1. a-Al2O3 (7.2 OH/nm²), reaction [C4H9O3P]H* + HfCl4 → [C4H9O3P]HfCl3* + HCl at a full inhibitor layer of butylphosphonic acid (bound by BuPO3H2 + OH* → PC4H10O3* + H2O; 5.4 per nm²), less one molecule per cell,, cell footprint 1.11 nm²: r²SCAN+rVV10 (remark: not checked against measurements; a chelated product may be lower; one patch of a glass that a learned potential made; the reference layer relaxed to a lower form; the slab has a lower form) ΔE, separated reactants → adsorbed products -0.32 eV, reaction energy between isolated reactants and isolated products -0.16 eV
2. gas-phase reaction ZrCl3(OMe) → ZrHCl3 + HCHO: transition-state theory on ωB97M(2)//PBE0-D3(BJ) (remark: not checked against measurements; the saddle lies below the separated products) log10 of the HPL rate constant k∞ in s⁻¹ at 200 °C -14.5, log10 of the HPL rate constant k∞ in s⁻¹ at 300 °C -9.5, log10 of the HPL rate constant k∞ in s⁻¹ at 400 °C -6.0
3. solid Ba(C13H22N)2 (C13H22N has SMILES Cc1c(C)c(CCN(C)C)[c-](C)c1C), molecular solid, R-3c, 6 f.u. per primitive cell: r²SCAN-D4//rev-vdW-DF2 (remark: the same calculation in rev-vdW-DF2 missed its lab check on differences between like compounds) sublimation energy at 0 K without ZPE 145.9 kJ/mol, enthalpy of sublimation at 298 K, estimated as the static sublimation energy minus 2RT 140.9 kJ/mol, D4 London dispersion contribution to the sublimation energy (no vibrations) 88.9 kJ/mol
4. low-density amorphous InGaZnO4 (4.75 g/cm³), In atom (bonded to 4 O; 2.71 Å from the defect) at interstitial H (charge -1; as a hydroxyl; nearest metals Zn at 2.5 Å, In at 2.7 Å, In at 2.7 Å, Ga at 2.9 Å and Ga at 3.6 Å): HSE06 on r²SCAN geometries (remark: such values missed their lab check, which had only other elements; a learned potential made the glass; it may ionize in a larger cell; metals trap two of the electrons, and in HSE06 such forms are almost never as stable as charge +1) nuclear quadrupole interaction constant C_Q(¹¹⁵In) -282 MHz